r²SCAN+U run on cubic Ba2TiNbO6 [Fm-3m] finished: real part of the dielectric function at 633 nm = 2.2, imaginary part of the dielectric function at 633 nm = 0.20